Computed values

Li single atom on defective free-standing 1H-MoTe2 monolayer with one missing Mo atom; r2SCAN+rVV10 (remark: not checked against measurements; assumes that the spin changes freely; leaving the opening costs more); Eb for penetration through the sheet, from the most stable site: 1.21 eV
InGaZnO4 (amorphous, bare surface), surface Zn atom (bonded to 2 O, and to Ru of the adsorbate; 0.9 Å below the adsorbate-free surface's top heavy atom) beside intact adsorbed Ru(EtCp)2, coverage 0.86 per nm²; r2SCAN ΔSCF on r2SCAN+rVV10 geometries (remark: its lab check passed, but had no case like this; one small patch, and a learned potential made the glass; its calibration, in a metal, may not carry over; a bond of the surface opens); zinc 2p3/2 ionisation energy referred to the adsorbate-free surface's vacuum level after calibration against a single measured line: 1027.60 eV
decomposition of adsorbed IrF to Ir and F adatoms on Ir(111) precovered with 16.5 × 10¹⁴ Si atoms/cm², 1.03 nm² cell; optB88-vdW//rev-vdW-DF2 (remark: the same calculation in rev-vdW-DF2 missed its lab check on clean surfaces' barriers; the surface itself rearranges; the layer rearranges into a lower form than its reference; the layer has a lower arrangement that the search missed; the barrier may be far too high, as the path may not begin at the reactant's lowest pose; counts from the reactant's rearranged layer; the top may be too high, as its layer is in a higher form than the reactant's; the layer is metastable); forward barrier Ea,fwd, referenced to the adsorbed reactant: 0.66 eV
SiH2CH3(ads) → CH3(ads) + SiH2(ads) on NbSi2(10-12) with Si termination; rev-vdW-DF2 (remark: not checked against measurements); reaction energy E_rxn, non-interacting separate adsorbates: -0.10 eV
nickel monoaluminide (Pm-3m), cleavage fracture on (110) planes, cut between atomic planes 2.02 Å apart, with Ni and Al outermost on both sides; DFT (r2SCAN); areal density of broken bonds: 69.1 per nm²; longitudinal elastic constant normal to the plane: 324 GPa
amorphous Si3N4 with surface densities of 4.3 NH2 and 4.3 NH per nm², reaction [C4H11N]* + HfCl4 → [C4H11N]·HfCl4* at a full inhibitor layer of butylamine (bound by BuNH2 → C4H11N*; 1.7 per nm²), 1.16 nm² cell, gas at 10 Pa; transition-state theory on ωB97M-V//r2SCAN+rVV10 (remark: not checked against measurements; an unconfirmed saddle; its edge-sharing tetrahedra may be unusually reactive; one patch of a glass that a learned potential made; the product can fall back, so it assumes a further step that takes 1 s; the reference layer relaxed to a lower form; the separated products may be too high; the slab has a lower form; with estimated vibrations); log10 of the net turnover frequency in s⁻¹ at 150 °C, neglecting competing reactions: -10.0; log10 of the net turnover frequency in s⁻¹ at 250 °C, neglecting competing reactions: -8.1; log10 of the net turnover frequency in s⁻¹ at 350 °C, neglecting competing reactions: -6.8
γ-indium monoselenide (R3m), P interstitial; r2SCAN+rVV10 with HSE06 band edges (remark: a lower state may be missing); upper limit of the stable charge-state range: 1 e; lowest stable charge state q: -1 e
amorphous Al2O3 with 7.2 OH per nm², trimethylaluminium adsorbed on a full inhibitor layer of (dimethylamino)trimethylsilane (bound by SiMe3(NMe2) + H* → SiC3H9* + C2H7N; 2.7 per nm²), 1.11 nm² cell, gas at 10 Pa; transition-state theory on optB88-vdW//r2SCAN+rVV10 (remark: not checked against measurements; one patch of a glass that a learned potential made; the slab has a lower form; with estimated vibrations); log10 of the equilibrium fractional coverage of the molecular (non-dissociated) precursor state at 250 °C, ignoring its reactions: -6.9
(0001) slab in vacuum with 4 cation layers cleaved from bulk wurtzite GaN (space group P6_3mc), 2×2 cell, with 3 × (F⁻ added on the positive face and H⁺ added on the negative face) per 35 Å² cell; r2SCAN+rVV10 (remark: not checked against measurements); mean nearest-neighbor cation–anion distance in cation layer 1 from the polarization's positive face: 1.981 Å; mean nearest-neighbor cation–anion distance in cation layer 2 from the polarization's positive face: 1.950 Å; mean nearest-neighbor cation–anion distance in cation layer 3 from the polarization's positive face: 1.949 Å; mean nearest-neighbor cation–anion distance in cation layer 4 from the polarization's positive face: 1.937 Å
adsorbate-free In2O3(111) in the bixbyite structure, surface O atom (bonded to In, and to Mo of the adsorbate; 1.1 Å above the adsorbate-free surface's top heavy atom) beside the adsorbed product of the step MoO2Cl2 → MoO2Cl* + Cl*, coverage 0.56 per nm²; r2SCAN ΔSCF on r2SCAN+rVV10 geometries (remark: its lab check passed, but had no case like this; the product may have lower forms); oxygen 1s ionisation energy referred to the adsorbate-free surface's vacuum level after calibration against a single measured line: 536.49 eV; ΔBE(O 1s) vs. the substrate peak: 1.55 eV; O 1s XPS shift due to initial-state effects, measured from the substrate's own peak: 1.29 eV; relaxation contribution to the O 1s chemical shift with respect to the substrate peak: 0.26 eV
pristine TiN(100), reaction RuO4 → RuO3* + O* at a full inhibitor layer of HCOOH (bound by HCOOH → CHO2* + ½ H2; 5.6 per nm²), 1.78 nm² cell; optB88-vdW//r2SCAN+rVV10 (remark: not checked against measurements; its electronic state is in doubt; the adsorbed precursor is ionized, so this holds only at about one per cell); activation energy Ea referenced to the adsorbed state: 0.79 eV
a-SiO2 with an OH site density of 4.1 sites/nm², tetrakis(dimethylamido)hafnium adsorbed on a full inhibitor layer of butyltrihydroxysilane (bound by Si(nBu)(OH)3 + H* → SiC4H11O2* + H2O; 2.8 per nm²), less one molecule per cell,, 1.45 nm² cell; ωB97M-V//r2SCAN+rVV10 (remark: not checked against measurements; a better pose may have been missed; one patch of a glass that a learned potential made; the slab has a lower form); adsorption energy for molecular (undissociated) adsorption, negative if favourable: -1.26 eV
ZnO (wurtzite), Mg content 66.7% of cation sites, (0001) film at +2% biaxial strain, one quasi-random Mg32Zn16O48 cell, uniform polarization reversal through the layered hexagonal structure; DFT (r2SCAN); ½ΔP on switching, c-axis component: 67.6 μC cm⁻²
Si0.5Ge0.5(100)-(2×1) slab with one H adsorbed on each atom of the surface dimers, Si2H6 adsorbed, 1.22 nm² cell; r2SCAN+rVV10 (remark: one random arrangement of the alloy); adsorption-induced dipole moment per cell, positive if its positive end points away from the surface: -0.02 e Å; ΔE_ZPE of adsorption: 0.04 eV; ΔS_ads (harmonic, 250 °C, 1 bar): -140 J/(mol K)
HZO (Pc), Mg–F defect pair (Mg_Hf–F_O), polar orthorhombic phase, Hf and Zr in alternate (001) planes, charge -1, on the O site with 2 Hf at 2.04 to 2.13 Å and 1 Zr at 2.17 Å, atom: F with 1 Mg at 2.09 Å, 1 Hf at 2.25 Å, 1 Zr at 2.29 Å and 3 O at 2.52 to 2.68 Å, part of the defect; DFT (r2SCAN); ground-state q_Bader(F): -0.83 e
cobalt disilicide (Fm-3m), free-standing (111) nanofilm (thickness 1.84 nm), 18 atomic layers, both faces Si-terminated and cut 0.77 Å above the next Co layer, with 8.2 N atoms/nm² adsorbed in an ordered layer on the top face, 300 K, current along [1-21]; PBEsol on rescaled r2SCAN geometries (remark: not checked against measurements); ballistic conductance per width G/W at -0.2 eV relative to the Fermi level: 16.4 G₀/nm; ballistic conductance per width G/W at -0.1 eV relative to the Fermi level: 15.4 G₀/nm; ballistic conductance per width G/W at +0.1 eV relative to the Fermi level: 14.7 G₀/nm; ballistic conductance per width G/W at +0.2 eV relative to the Fermi level: 13.6 G₀/nm
solution-phase equilibrium [AuCl2(H2O)2]⁺ ⇄ [AuCl2(OH)(H2O)] + H⁺ (solvent: water); LC-ωPBE-D3(BJ)/SMD//B3LYP-D4 with no outer waters and a literature proton hydration energy (remark: the same calculation in ωB97M-V/SMD missed its lab check; the method's mean absolute error on like measurements is 4.1 log units); pKa value at 25 °C: -5.4
ScAl7N8 (Cm), Fe on the Sc site, an ordered alloy; r2SCAN with HSE06 band edges (remark: less sure for a partly filled d or f shell; a charge may not be stable; an unsure finite-size correction; the carriers may be the host's own; the host's gap may be too narrow; this method missed its lab check); (3+/2+) charge transition level above the VBM: 0.27 eV; (3+/2+) charge transition level below the CBM: 5.08 eV
bare Mo(110) surface, Mg atom (bonded to 2 C, and to 4 Mo of the surface) of intact adsorbed MgCp2, coverage 0.89 per nm²; PBEsol ΔSCF on r2SCAN+rVV10 geometries (remark: its lab check passed, but had no case like this; partly dissociated, with a bond stretched by over 18%; its calibration, in a metal, may not carry over); Mg 2p3/2 core-level binding energy relative to EF (calibrated against one experimental peak): 49.67 eV
gas-phase formation of Nb(NH2NH)F4 and HF from NbF5 and N2H4 by protonolysis; PBE0-D3(BJ)//ωB97X-D3(BJ) (remark: the same calculation in ωB97M-V missed its lab check on transition metals' reaction enthalpies); enthalpy of reaction at 298 K: 12.3 kJ/mol
chlorine–tantalum neutral-atom pair in isolation, lowest electronic state found, head-on collision, by centre-of-mass energy; scalar-relativistic MP2 (remark: not checked against measurements); r_min(E = 300 eV): 0.820 Å; r_min(E = 1000 eV): 0.585 Å; r_min(E = 3000 eV): 0.4155 Å
(001)-oriented polar orthorhombic Hf0.5Zr0.5O2 film (space group Pca2_1) between two short-circuited IrAl(110) electrodes, 8 cation planes thick, ordered alloy, CsCl-type IrAl strained to fit the film, abrupt single-domain model, polarization counted from cubic fluorite, polarized from bottom to top, with one O moved from the film's outermost layer into the electrode at the bottom interface, one per 79 Å², neutral cell, planes counted from the interface that the polarization points away from; r2SCAN+rVV10 (remark: not checked against measurements); local band energy relative to EF in cation plane 1, with the defect minus without: -0.26 eV; local band energy relative to EF in cation plane 2, with the defect minus without: -0.27 eV; local band energy relative to EF in cation plane 3, with the defect minus without: -0.24 eV; local band energy relative to EF in cation plane 4, with the defect minus without: -0.19 eV; local band energy relative to EF in cation plane 5, with the defect minus without: -0.15 eV; local band energy relative to EF in cation plane 6, with the defect minus without: -0.12 eV
AlAs (110) surface, otherwise clean, reaction C2H5* → H* + C2H4(g) (β-hydride elimination; the group's β H atom goes to a surface As atom that is bonded to its site) at two bonded surface atoms (Al-C2H5 and bare As), 1.36 nm² cell; transition-state theory on RPBE//r2SCAN+rVV10 (remark: not checked against measurements; the products lie above the transition state); decadic logarithm of the kinetic constant for passing over the barrier, k in s⁻¹, at 400 °C: 2.5; decadic logarithm of the kinetic constant for passing over the barrier, k in s⁻¹, at 550 °C: 4.3; decadic logarithm of the kinetic constant for passing over the barrier, k in s⁻¹, at 700 °C: 5.6
substitutional tungsten on an tantalum site in a-Ta50Si20N30, mean over sites; DFT (r2SCAN) (remark: a learned potential made the glass); W Bader charge: 0.56 e; atomic volume of W from Bader analysis: 16.4 Å³; local magnetic moment of W: 0.0 μ_B; first-neighbour distance of the W atom: 2.09 Å